DFT results

DFT-r2SCAN gives Tc2MnB in Cmcm a net magnetization of 0.00 μB/atom.
r2SCAN+rVV10 predicts that Zn3Sb2As4 in P2_1/c has a net magnetization of 0.00 μB/atom.
DFT-r2SCAN gives Y4InN5 in I4/mmm a net magnetization of 0.00 μB/atom.
DFT-r2SCAN gives Mo3BN5 in P1 a net magnetization of 0.01 μB/atom.
r2SCAN+rVV10 gives BiAl3Te6 in P1 a net magnetization of 0.00 μB/atom.
r2SCAN+rVV10 predicts that Sc3Si4Bi3 in Pmmn has a net magnetization of 0.00 μB/atom.
rev-vdW-DF2 predicts that TiNF in P3m1 has a net magnetization of 0.00 μB/atom.
DFT-r2SCAN predicts that Ta6PdC5 in P6_3/mmc has a net magnetization of 0.00 μB/atom.
r2SCAN+U gives SrZnNiO3 in P2_1/m a net magnetization of 0.00 μB/atom.
DFT-r2SCAN predicts that Au2RuO5 in Cmmm has a net magnetization of 0.00 μB/atom.
DFT-r2SCAN predicts that MgPt7 in Fm-3m has a net magnetization of 0.00 μB/atom.
r2SCAN+rVV10 gives LuBiSnO6 in P2/c a net magnetization of 0.00 μB/atom.
DFT-r2SCAN gives Zn3O in P3 a net magnetization of 0.00 μB/atom.
r2SCAN+U predicts that YMnBO5 in C2/c has a net magnetization of 0.00 μB/atom.
r2SCAN+rVV10 gives Zn2GaSbN4 in Pm a net magnetization of 0.00 μB/atom.
DFT-r2SCAN gives AgRuTaO5 in Pc a net magnetization of 0.00 μB/atom.